Calculated properties

amorphous indium gallium zinc oxide with an atomic ratio of In:Ga:Zn = 1:2:1, O atom (neighbours Ga at 1.94 Å (which has 4 O), Ga at 2.12 Å (5 O), In at 2.15 Å (6 O), In at 2.30 Å (4 O); 2.18 Å from the defect) at an O vacancy with one H 3.5 Å away (charge -1; as H on metal; the missing O was bonded to 1 In and 2 Ga; the metals nearest to the vacant site are In at 1.5 Å, Ga at 1.7 Å, In at 2.6 Å, Ga at 2.9 Å and Ga at 3.2 Å) by r2SCAN (remark: such values missed their lab check; a learned potential made the glass; metals trap two of the electrons, and in HSE06 such forms are almost never as stable as charge +1) → ¹⁷O quadrupole coupling constant (C_Q) 1.15 MHz, EFG asymmetry parameter η 0.53
amorphous In-Ga-Zn oxide (In:Ga:Zn = 3:2:1), O atom (bonded to 2 In and 2 Ga at 1.84 to 2.51 Å), defect-free, quenched sample 4 by LAK on r2SCAN geometries (remark: such values missed their lab check; a learned potential made the glass; the sign means little, as η is near 1) → ¹⁷O quadrupole coupling constant (C_Q) 3.07 MHz
amorphous indium gallium zinc oxide with an atomic ratio of In:Ga:Zn = 2:1:2, O atom (bonded to 2 In and 2 Ga at 1.84 to 2.23 Å), no defects, quench #6 by r2SCAN with semicore states (remark: such values missed their lab check; a learned potential made the glass) → ¹⁷O quadrupole coupling constant (C_Q) 2.33 MHz
amorphous oxide of Ga and Zn in the atomic ratio 1:5, O atom (bonded to 4 Zn at 1.93 to 2.05 Å), no defects, quench #5 by LAK on r2SCAN geometries (remark: such values missed their lab check; a learned potential made the glass) → ¹⁷O quadrupole coupling constant (C_Q) 2.59 MHz
amorphous oxide of In and Zn in the atomic ratio 2:1, O atom (bonded to 2 In and 2 Zn at 2.03 to 2.16 Å), no defects, quench #7 by LAK on r2SCAN geometries (remark: such values missed their lab check; a learned potential made the glass) → ¹⁷O quadrupole coupling constant (C_Q) -2.65 MHz
amorphous oxide of In and Ga in the atomic ratio 1:5, O atom (bonded to 3 Ga at 1.89 to 1.94 Å), no defects, quench #5 by r2SCAN with semicore states (remark: such values missed their lab check; a learned potential made the glass) → ¹⁷O quadrupole coupling constant (C_Q) 3.85 MHz
amorphous Ga2O3, O atom (bonded to 3 Ga; 2.79 Å from the defect) at interstitial H (charge -1; as a hydroxyl; nearest metals Ga at 2.4 Å, Ga at 2.6 Å, Ga at 2.8 Å, Ga at 2.8 Å and Ga at 2.9 Å) by LAK on r2SCAN geometries (remark: such values missed their lab check; a learned potential made the glass; metals trap two of the electrons) → ¹⁷O quadrupole coupling constant (C_Q) 5.87 MHz
amorphous oxide of Ga and Zn in the atomic ratio 1:1, O atom (bonded to 2 Ga and 1 Zn at 1.83 to 2.04 Å), no defects, quench #7 by r2SCAN with semicore states (remark: such values missed their lab check; a learned potential made the glass) → ¹⁷O quadrupole coupling constant (C_Q) 4.47 MHz